Computed values

Calculations on KErSnBr₆ (potassium erbium tin bromide) [P312, No. 149] with r2SCAN+rVV10 yield a first-neighbor distance r(Er–Br) of 2.77 Å, a first-neighbor distance r(Sn–Br) of 2.96 Å and a first-neighbor distance r(K–Br) of 3.23 Å. With r2SCAN+rVV10, we obtain for CuCdCl₄ (copper cadmium chloride) [C2/c, No. 15] a first-neighbor distance r(Cu–Cl) of 2.28 Å and a first-neighbor distance r(Cd–Cl) of 2.56 Å. Calculations on the Y-Co-Ga compound Y₃Co₄Ga₂ [C2/m, No. 12] with DFT-r2SCAN yield a dNN(Co–Co) of 2.37 Å, a first-neighbor distance r(Co–Ga) of 2.43 Å and a first-neighbor distance r(Y–Co) of 2.67 Å. Calculations on BaAg₂TiF₈ (barium silver titanium fluoride) [P2/m, No. 10] with DFT-r2SCAN yield a first-neighbor distance r(Ti–F) of 1.87 Å, a first-neighbor distance r(Ag–F) of 2.37 Å and a first-neighbor distance r(Ba–F) of 2.61 Å. Calculations on the Tl-Pb compound Tl₂Pb₇ [P3̄1m, No. 162] with DFT-r2SCAN yield a dNN(Pb–Pb) of 3.49 Å and a dNN(Tl–Tl) of 3.53 Å. Calculations on the Ti-V-Ga compound Ti₂V₂Ga₃ [Cmmm, No. 65] with DFT-r2SCAN yield a dNN(V–V) of 2.47 Å, a first-neighbor distance r(Ti–V) of 2.61 Å and a dNN(Ga–Ga) of 2.66 Å. Calculations on Tl₂Ce₂USe₆ (thallium cerium uranium selenide) [C2/m, No. 12] with r2SCAN+rVV10 yield a first-neighbor distance r(U–Se) of 2.84 Å, a first-neighbor distance r(Ce–Se) of 2.96 Å and a first-neighbor distance r(Tl–Se) of 3.28 Å. With r2SCAN+rVV10, we obtain for ErI₂Br [C2/m, No. 12] a first-neighbor distance r(Er–Br) of 2.77 Å and a first-neighbor distance r(Er–I) of 2.99 Å. With r2SCAN+U, we obtain for MnPO₄F [P2₁/c, No. 14] a first-neighbor distance r(P–O) of 1.52 Å, a first-neighbor distance r(Mn–O) of 1.81 Å and a first-neighbor distance r(Mn–F) of 1.88 Å. With DFT-r2SCAN, we obtain for the Ce-In compound Ce₃In₅ [Cmcm, No. 63] a dNN(In–In) of 3.02 Å and a first-neighbor distance r(Ce–In) of 3.22 Å. With DFT-r2SCAN, we obtain for Sc₂NbAlB₈ (scandium niobium aluminum boride) [P6/mmm, No. 191] a dNN(B–B) of 1.78 Å, a first-neighbor distance r(Al–B) of 2.39 Å, a first-neighbor distance r(Nb–B) of 2.46 Å and a first-neighbor distance r(Sc–B) of 2.48 Å. Calculations on RhSr₈Si₂O₁₄ [C2, No. 5] with DFT-r2SCAN yield a first-neighbor distance r(Si–O) of 1.63 Å, a first-neighbor distance r(Rh–O) of 1.98 Å and a first-neighbor distance r(Sr–O) of 2.39 Å. Calculations on C₉H₁₀O₄ [P1, No. 1] with r2SCAN+rVV10 yield a first-neighbor distance r(H–O) of 0.98 Å, a first-neighbor distance r(C–H) of 1.08 Å, a first-neighbor distance r(C–O) of 1.23 Å and a dNN(C–C) of 1.38 Å. Calculations on LaAgGa6 [P4/mmm] with DFT-r2SCAN yield a dNN(Ga–Ga) of 2.44 Å, a first-neighbor distance r(Ag–Ga) of 2.64 Å and a first-neighbor distance r(La–Ga) of 3.37 Å. Calculations on the Hf-Nb-Zn compound Hf₂NbZn₆ [P6/mmm, No. 191] with DFT-r2SCAN yield a dNN(Zn–Zn) of 2.44 Å, a first-neighbor distance r(Nb–Zn) of 2.88 Å and a first-neighbor distance r(Hf–Zn) of 2.90 Å. With DFT-r2SCAN, we obtain for Y3NS3 [Pnma] a first-neighbor distance r(Y–N) of 2.17 Å and a first-neighbor distance r(Y–S) of 2.72 Å. With DFT-r2SCAN, we obtain for YSc3P3 [P213] a first-neighbor distance r(Sc–P) of 2.60 Å and a first-neighbor distance r(Y–P) of 2.72 Å. With DFT-r2SCAN, we obtain for the Fe-Rh-Ir compound FeRhIr [I4mm, No. 107] a first-neighbor distance r(Fe–Ir) of 2.59 Å and a first-neighbor distance r(Fe–Rh) of 2.61 Å. With DFT-r2SCAN, we obtain for AuSc₄SiN [Cmcm, No. 63] a first-neighbor distance r(Sc–N) of 2.16 Å, a first-neighbor distance r(Sc–Au) of 2.66 Å and a first-neighbor distance r(Sc–Si) of 2.76 Å. Calculations on NbNi₄P₂ (niobium nickel phosphide) [P4₂/mnm, No. 136] with DFT-r2SCAN yield a first-neighbor distance r(Ni–P) of 2.19 Å and a first-neighbor distance r(Nb–P) of 2.68 Å. With DFT-r2SCAN, we obtain for PaLi₂GeSe₄ [P2/m, No. 10] a first-neighbor distance r(Li–Se) of 2.80 Å, a first-neighbor distance r(Pa–Se) of 2.81 Å and a first-neighbor distance r(Ge–Se) of 2.82 Å. Calculations on LiCeF5 [I41/a] with DFT-r2SCAN yield a first-neighbor distance r(Li–F) of 1.89 Å and a first-neighbor distance r(Ce–F) of 2.18 Å. Calculations on the Mn-Rh compound Mn₅Rh [Amm2, No. 38] with DFT-r2SCAN yield a dNN(Mn–Mn) of 2.58 Å and a first-neighbor distance r(Mn–Rh) of 2.67 Å. With DFT-r2SCAN, we obtain for ZrNb4Ir5 [P4/mmm] a first-neighbor distance r(Nb–Ir) of 2.77 Å and a first-neighbor distance r(Zr–Ir) of 2.88 Å. With r2SCAN+rVV10, we obtain for RbLiZnTe₂ (rubidium lithium zinc telluride) [I4̄m2, No. 119] a first-neighbor distance r(Li–Te) of 2.72 Å, a first-neighbor distance r(Zn–Te) of 2.72 Å and a first-neighbor distance r(Rb–Te) of 3.79 Å. Calculations on Rh3ZnGa2 [P4/mmm] with DFT-r2SCAN yield a first-neighbor distance r(Rh–Ga) of 2.55 Å and a first-neighbor distance r(Rh–Zn) of 2.62 Å. With DFT-r2SCAN, we obtain for the Ca-Mg-Ag compound Ca₆Mg₅Ag [Cmmm, No. 65] a first-neighbor distance r(Ca–Ag) of 3.27 Å and a first-neighbor distance r(Ca–Mg) of 3.33 Å. With DFT-r2SCAN, we obtain for Sc₂Ta₄Zn₃C₃ (scandium tantalum zinc carbide) [C2/c, No. 15] a first-neighbor distance r(Ta–C) of 2.12 Å, a first-neighbor distance r(Sc–C) of 2.32 Å and a dNN(Zn–Zn) of 2.75 Å. With r2SCAN+U+rVV10, we obtain for KNaMnCl4 [P21/m] a first-neighbor distance r(Mn–Cl) of 2.33 Å, a first-neighbor distance r(Na–Cl) of 2.79 Å and a first-neighbor distance r(K–Cl) of 3.00 Å. Calculations on LiCdGaF6 [P-31c] with DFT-r2SCAN yield a first-neighbor distance r(Ga–F) of 1.89 Å, a first-neighbor distance r(Li–F) of 2.00 Å and a first-neighbor distance r(Cd–F) of 2.24 Å. With DFT-r2SCAN, we obtain for the Mn-Ni-Rh compound Mn₂NiRh₉ [P4/mmm, No. 123] a first-neighbor distance r(Ni–Rh) of 2.64 Å, a dNN(Rh–Rh) of 2.64 Å and a first-neighbor distance r(Mn–Rh) of 2.67 Å. Calculations on the Ru-Zn-Al compound Ru₄ZnAl₅ [P4/mmm, No. 123] with DFT-r2SCAN yield a first-neighbor distance r(Ru–Al) of 2.49 Å and a first-neighbor distance r(Zn–Al) of 2.67 Å.